Simulation summary

| Crystal | Space group | Case | Functional | Remark | Result |
|---|---|---|---|---|---|
| amorphous indium gallium zinc oxide with an atomic ratio of In:Ga:Zn = 1:3:2 | - | H atom (neighbours Zn at 1.85 Å (which has 4 O); nearest O at 2.33 and 2.50 Å) with the most spin in its sphere at interstitial H (charge 0; as H on metal; nearest metals Zn at 1.9 Å, Zn at 2.5 Å, Ga at 2.5 Å, Zn at 2.7 Å and Ga at 3.0 Å) | r2SCAN | a learned potential made the glass; the structure isn't a minimum in HSE06; this form is never the stable one in HSE06 | isotropic ¹H hyperfine coupling 1090 MHz; principal ¹H hyperfine value (smallest in size) 1087 MHz; principal ¹H hyperfine value (middle in size) 1090 MHz; principal ¹H hyperfine value (largest in size) 1093 MHz |
| Cu (copper) | Fm-3m, No. 225 | relaxed [100] tensile loading at a fixed hydrostatic pressure of −2 GPa, stress and strain measured from equilibrium at that pressure | RPBE | past the first instability in r2SCAN | true tensile stress (at 42.5% tensile strain) 18.8 GPa |
| cubic yttrium oxide | Ia-3, No. 206 | fluorine-for-oxygen substitution, charge 0, spin 1/2, about C1 symmetry, nucleus: Y with 5 O at 2.21 to 2.37 Å and 1 F at 2.60 Å, with the most spin | DD-PBE0 on HSE06 geometries | this charge is never the stable one | net spin on the atom (in its Voronoi cell) 0.229 electrons |
| (0001) surface of ruthenium carrying 4.0 Cl per nm² on the terrace | - | etch step *RuCl + *Cl → RuCl2(g) (the Ru is an adatom, and takes Cl from the terrace), 1.01 nm^2 surface supercell | RPBE//r2SCAN+rVV10 | not checked against measurements; a higher saddle may lie on the way; the open-shell product is less sure | overall barrier (largest rise from any state to a later one, desorption included) 3.43 eV |
| α-Al2O3 | R-3c | interstitial Co, in its lowest form at each charge | r2SCAN | the supercell may bias an open shell's anisotropy; not checked against measurements | lowest principal value of the elastic dipole (positive if it expands the crystal) (charge +2, Fermi level at the valence band top) 9.5 eV; middle principal value of the elastic dipole (positive if it expands the crystal) (charge +2, Fermi level at the valence band top) 9.5 eV; highest principal value of the elastic dipole (positive if it expands the crystal) (charge +2, Fermi level at the valence band top) 38.6 eV |
| Ti on W's site in amorphous W4N | - | mean over sites | r2SCAN | not checked against measurements; a learned potential made the glass; other atoms move most in some hops; only 2 sites gave a value; sites were chosen for an easy hop of the host's atom | activation energy of the vacancy hop relative to W's own (barrier difference less binding) -0.86 eV |
| W (110), bare | - | reaction [C4H7O]* + HfCp(NMe2)3 → NMe2* + [C4H7O]Hf(C5H5)(NMe2)2* (HfCp(NMe2)3 = (cyclopentadienyl)tris(dimethylamido)hafnium) at a full inhibitor layer of butanal (bound by butanal → C4H7O* + ½ H2; 4.0 per nm²), supercell area 1.48 nm², p_gas = 10 Pa | transition-state theory on r2SCAN+rVV10 | not checked against measurements; from a constrained structure, not a true saddle; with estimated vibrations | log10 of the prefactor of the reaction from the adsorbed state in s⁻¹ (250 °C) 8.2; log10 of the rate constant of the reaction from the adsorbed state in s⁻¹ (250 °C) -33.1 |
| wet-etch step in which aqueous H3O⁺ breaks the Si-F bond of SiH(SiH3)2-F (a model cluster for silicon previously etched with a halogen) by acid hydrolysis | - | 3 additional explicit water molecules, 1 M etchant, associative mechanism | LC-ωPBE-D3(BJ)/SMD//B3LYP-D4 | this method missed its lab check; the change with temperature is unreliable; probably too high, as the hydronium must stay beside the bond | log10 of the Eyring rate per bond in s⁻¹ (80 °C, 1 mol/L of etchant) -1.5; log10 of the Eyring rate per bond in s⁻¹ (160 °C, 1 mol/L of etchant) -0.7 |
| fluorinated m-HfO2(-111) with 18.3 F/nm² | - | reaction HfBr* + F* + SiBr4(g) → HfBr2* + SiFBr3(g) at a top Hf atom (originally bonded to already come out onto the surface, 6.3 Å from its site, and has 6 F), rebuilt surface geometry, in-plane cell area 1.31 nm² | HSE06-D3(BJ)//r2SCAN+rVV10 | not checked against measurements; the surface has many rebuilt forms, and lower ones may exist; the surface is metastable, as it has a lower form | reaction energy of the ligand's uptake -0.29 eV |
| RuSi (ruthenium monosilicide) | Pm-3m, No. 221 | hydrogen in an interstitial position | r2SCAN | not checked against measurements | formation energy relative to that of H's most stable site (extreme Ru-rich limit, where a native defect costs no energy) 1.09 eV; formation energy relative to that of H's most stable site (extreme Si-rich limit, where a native defect costs no energy) 0.99 eV; formation energy relative to that of H's most stable site (chemical potentials midway between their two extremes) 0.72 eV |
| N on O's site in amorphous In-Zn oxide (In:Zn = 5:1) | - | charge 0, with N bonded to Zn at 1.94 Å, In at 2.22 Å, In at 2.44 Å, In at 2.45 Å | r2SCAN | a learned potential made the glass | Bader charge of that N -1.21 e |
| AlI2/IrAl(110) with mixed Al/Ir termination | - | - | rev-vdW-DF2 | some starts fell apart, so it may be short-lived | net Bader charge on the adsorbate 0.69 e; work function change on adsorption (one adsorbate per 1.02 nm²) -0.14 eV; highest harmonic wavenumber of the adsorbate 448 cm-1 |